First-principles data

- Pd3ZrSi2 (space group P6/mmm, hexagonal): GGA-PBEsol bulk modulus B0 178 GPa
- FeW3 (space group Cmmm, orthorhombic): GGA-PBEsol bulk modulus B0 283 GPa
- SnCSi6 (space group Pmm2): GFN1-xTB (tight binding) bulk modulus B0 93 GPa
- SnCu2La2 (space group Cmmm, orthorhombic): r²SCAN bulk modulus B0 64 GPa
- Ag2BaSiSe2Te2 (space group C2, monoclinic): HSE12s (remark: doubtful) bulk modulus B0 35 GPa
- V6SnGe (space group Pm-3): HSE bulk modulus B0 196 GPa
- CuBaAs (space group P6_3/mmc, hexagonal): GGA-PBEsol bulk modulus B0 60 GPa
- RbKAg2Se2 (space group P-3m1): GGA-PBEsol bulk modulus B0 32 GPa
- Ag2Pt5Cu (space group I4/mmm): GGA-PBEsol bulk modulus B0 225 GPa
- Sn4Mn (space group Fmmm, orthorhombic): GGA-PBEsol bulk modulus B0 59 GPa
- Pt2LaSrGe6 (space group Amm2, orthorhombic): GGA-PBEsol bulk modulus B0 99 GPa
- ZrSn2S3Te3 (space group P3m1, trigonal): rVV10 bulk modulus B0 30 GPa
- Na2K3RbP2 (space group P3m1, trigonal): GGA-PBEsol bulk modulus B0 18 GPa
- RhLuH6 (space group R-3m, rhombohedral): SG4 bulk modulus B0 91 GPa
- ZnCaBaAs2 (space group Cmc2_1, orthorhombic): MACE-MPA-0+D3(BJ) (machine-learned potential) bulk modulus B0 52 GPa
- MgCd4SSe4 (space group Imm2): PET-OMAD-S (machine-learned potential) bulk modulus B0 51 GPa
- K2TeBr4I2 (space group I4/m): HISS bulk modulus B0 8 GPa
- Cd4MgSe5 (space group I-4, tetragonal): PET-OMAD-S+D3(BJ) (machine-learned potential) bulk modulus B0 55 GPa
- PbSn7 (space group P-43m, cubic): PET-MAD-S 1.6 (machine-learned potential) bulk modulus B0 37 GPa
- AgAlTe2 (space group R-3m): GGA-PBEsol bulk modulus B0 68 GPa
- Zn3Cd2MgTe6 (space group Cm, monoclinic): MACE-MPA-0+D3(BJ) (machine-learned potential) bulk modulus B0 45 GPa
- Mg3BaSe4 (space group Pm-3m, cubic): GGA-PBEsol bulk modulus B0 53 GPa
- GaIn4N5 (space group Imm2, orthorhombic): GFN1-xTB (tight binding) bulk modulus B0 80 GPa
- AlNiSc (space group P6_3/mmc, hexagonal): PET-OMat-S (machine-learned potential) bulk modulus B0 101 GPa
- TiMo2TaSi4 (space group Pmm2): HISS bulk modulus B0 206 GPa
- AuCu3I4 (space group P-43m, cubic): N12 bulk modulus B0 39 GPa
- ZnAuCsTe2 (space group Cmme, orthorhombic): GGA-PBEsol bulk modulus B0 19 GPa
- KBSiS4 (space group I-4, tetragonal): GGA-PBEsol bulk modulus B0 42 GPa
- Ga5P4Sb (space group Imm2): GFN1-xTB (tight binding) bulk modulus B0 66 GPa
- Zn5MgS2Se2Te2 (space group C2, monoclinic): GGA-PBEsol bulk modulus B0 60 GPa
- Pb2ZnSn3S6 (space group C2/m): GGA-PBEsol bulk modulus B0 43 GPa
- Al2Cu3Ag (space group Cmmm, orthorhombic): EAM (force field) (remark: doubtful: it relaxed to a cell whose proportions differ from the given one's by over 8%) bulk modulus B0 115 GPa